First-principles data

Within optB88-vdW, CuAg7Ge in Imm2 (remark: doubtful: it includes the strain energy of another functional's geometry) is found to have an energy of mixing from Cu8Ge and Ag8Ge in the I4/mmm structure of 32.56 meV/atom.